Calculated properties

## Ba(SCN)Cl (P21/m)
DFT (r2SCAN) results
principal EFG component Vzz at the N site: -4.26 ×10²¹ V/m²
asymmetry parameter of the electric field gradient at N: 0.05
absolute value of eQV_zz/h at the nitrogen nucleus: 2.11 MHz
N NQR frequency ν_NQR (highest line): 1.61 MHz
principal EFG component Vzz at the S site: 21.5 ×10²¹ V/m²
asymmetry parameter of the electric field gradient at S: 0.00